First-principles data

Task: estimate the DFT (PBE) result for Sn incorporated on the W sublattice in WNbCN (P3m1) (substitution level 1/9).
Answer: substitutional energy 5.0 eV

Q: What does MACE-MPA-0 (machine-learned potential) give for Zn incorporated on the Ga sublattice in AlGaO$_{3}$ (R$\bar{3}$) (substitution level 1/8)?
A: The substitutional energy is 2.3 eV.

Task: estimate the rev-vdW-DF2 result for Au incorporated on the Li sublattice in lithium aluminide (I4$_{1}$/amd) (1-in-16 doping, with -0.75% equibiaxial strain parallel to (001)) (remark: doubtful: it includes the strain energy of another functional's geometry).
Answer: substitutional energy -0.3 eV

Task: estimate the PBE+D3(BJ) result for S substituting for P (site 3 of 6) in In5AlP6 (Pm) (1 in 12) (remark: doubtful: it includes the strain energy of another functional's geometry).
Answer: substitutional energy 0.0 eV

Task: estimate the DFT (PBEsol) result for Hg incorporated on the Al sublattice (site 3 of 4) in Al$_{2}$GaN$_{3}$ (P3m1) (substitution level 1/16).
Answer: substitutional energy 7.1 eV

Task: estimate the DFT (LDA) result for Ga incorporated on the Ge sublattice in GeSi$_{7}$ (R3) (substitution level 1/4) (remark: doubtful: it includes the strain energy of another functional's geometry).
Answer: substitutional energy 0.1 eV

Task: estimate the SevenNet-l3i5 (machine-learned potential) result for Na substituting for K in KLaF4 (Pmn21) (1 in 4).
Answer: substitutional energy 0.3 eV

Task: estimate the MACE-MPA-0+D3(BJ) (machine-learned potential) result for Te incorporated on the Se sublattice in Mo$_{2}$S$_{3}$Se (P$\bar{3}$m1) (substitution level 1/6).
Answer: substitutional energy 0.9 eV

Q: What does DFT (PBEsol) give for In substituting for Ti (site 1 of 2) in HfTi3O8 (C222) (1 in 9)?
A: The substitutional energy is 7.0 eV.

Q: What does DFT (r2SCAN) give for Mo substituting for Ta in TiTaSi2 (P-6m2) (1 in 9) (remark: doubtful)?
A: The substitutional energy is 0.2 eV.

Task: estimate the optB88-vdW result for B incorporated on the Ge sublattice (site 3 of 4) in Ge$_{2}$Si (P$\bar{1}$) (substitution level 1/16) (remark: doubtful).
Answer: substitutional energy 0.9 eV

Task: estimate the MACE-MPA-0 (machine-learned potential) result for O incorporated on the N sublattice (next to 3 Hf and 3 Zr) in Zr$_{2}$Hf$_{2}$CN$_{3}$ (R3m) (substitution level 1/12).
Answer: substitutional energy -1.4 eV

Q: What does DFT (PBEsol) give for Al substituting for Si in thortveitite (Sc2Si2O7) (C2/m) (1 in 6) (remark: doubtful: it includes the strain energy of another functional's geometry)?
A: The substitutional energy is 2.6 eV.

Q: What does PET-OMat-S (machine-learned potential) give for Sb substituting for Ge in SnGeO4 (Cmmm) (1 in 4)?
A: The substitutional energy is 1.0 eV.

Task: estimate the SCAN result for Mg incorporated on the Sn sublattice (site 2 of 4) in Sn$_{5}$GeSi$_{10}$ (P2) (substitution level 1/10) (remark: doubtful: it includes the strain energy of another functional's geometry).
Answer: substitutional energy 1.0 eV

Task: estimate the revPBE result for Sb incorporated on the Sn sublattice in SnGeSTe (R3m) (substitution level 1/7) (remark: doubtful: it includes the strain energy of another functional's geometry).
Answer: substitutional energy 1.3 eV